Simulation summary

Compound & Case & Theory & Greatest force pulling the Br back [eV/Å] & Rise of the Br at the greatest force [Å] & Angle of its flight from the normal (as the Br comes clear) [degrees] & Kinetic energy of its lateral motion (as the Br comes clear) [eV] & Kinetic energy of the slab (as the Br comes clear) [eV] & Largest displacement in the slab (as the Br comes clear) [Å] \\
\hline
slab of Si(100)-(2×1) with each dimer atom capped by one H and 0.8 caps per nm² subsequently exchanged for Br & recoil ejection of Br from the surface, outermost Br coordinated to 1 Si of the surface, one run after a 4.922 eV kick straight out along the normal, lateral cell area 1.18 nm², 0 K & r²SCAN molecular dynamics & 2.21 & 0.74 & 19 & 0.08 & 0.38 & 0.34 \\